Computed values

Task: estimate the SCAN+rVV10 result for monoclinic BaO4 (space group P2/m).
Answer: formation energy -1.14 eV/atom

Task: estimate the HSE06 result for KLiRbIrH6 (space group F-43m).
Answer: formation energy -0.32 eV/atom

Task: estimate the HSE06 result for Zn4S3Te (space group P-4m2) (remark: doubtful: it includes the strain energy of another functional's geometry).
Answer: formation energy -0.84 eV/atom

Q: What does rVV10 give for monoclinic Hf2TiS2Se4 (space group C2/m)?
A: The formation energy is -1.34 eV/atom.

Q: What does LDA give for tetragonal YVSe4 (space group I41/amd)?
A: The formation energy is -0.98 eV/atom.

Task: estimate the HSE06 result for trigonal SrYPt2Ga2 (space group P-3m1).
Answer: formation energy -1.06 eV/atom

Q: What does LDA give for As2Te5 (space group C2/m)?
A: The formation energy is 0.06 eV/atom.

Q: What does r²SCAN give for Sn2Ge7Si (space group Imm2)?
A: The formation energy is 0.05 eV/atom.

Q: What does PBEsol give for monoclinic Mg2Cd4SeSTe4 (space group Cm)?
A: The formation energy is -0.63 eV/atom.

Q: What does r²SCAN-L give for CaMoB4 (space group P6/mmm)?
A: The formation energy is -0.37 eV/atom.

Q: What does PET-MAD-S 1.6 (machine-learned potential) give for cubic LiYRhSb (space group F-43m)?
A: The formation energy is -0.88 eV/atom.

Task: estimate the r²SCAN result for monoclinic ZnCdO4 (space group P21/c).
Answer: formation energy -0.75 eV/atom

Task: estimate the r²SCAN+rVV10 result for cubic Hf3Au (space group Pm-3n).
Answer: formation energy -0.30 eV/atom

Task: estimate the SOGGA result for tetragonal Ti2ZrN3 (space group I4/mmm).
Answer: formation energy -1.89 eV/atom

Task: estimate the r²SCAN result for tetragonal Ti4GaSi (space group I422).
Answer: formation energy -0.54 eV/atom

Task: estimate the TPSS result for hexagonal ZrWN2 (space group P-6) (remark: doubtful: it includes the strain energy of another functional's geometry).
Answer: formation energy -1.03 eV/atom

Task: estimate the RPA@r²SCAN result for trigonal Ba2H3Cl (space group P-3m1).
Answer: formation energy -1.23 eV/atom

Task: estimate the rev-vdW-DF2 result for rhombohedral KTlO (space group R-3m).
Answer: formation energy -0.90 eV/atom

Q: What does PBEsol give for Ta2W2CN3 (space group Pm)?
A: The formation energy is -0.79 eV/atom.

Q: What does optB88-vdW give for Li2O (space group Pnma)?
A: The formation energy is -2.02 eV/atom.
Experiment gives Li2O (Fm-3m) a formation enthalpy of -142.3 kcal/mol (298 K).

Task: estimate the LDA result for monoclinic In4Al3P6Bi (space group Cm) (remark: doubtful: it includes the strain energy of another functional's geometry).
Answer: formation energy -0.27 eV/atom

Q: What does LDA give for TiCuGa2 (space group P4/mmm)?
A: The formation energy is -0.44 eV/atom.

Task: estimate the HSE06 result for tetragonal Ti2TaNi (space group P4/mmm).
Answer: formation energy -0.16 eV/atom

Q: What does r²SCAN+SOC give for HfTaPd10 (space group C2/m)?
A: The formation energy is -0.53 eV/atom.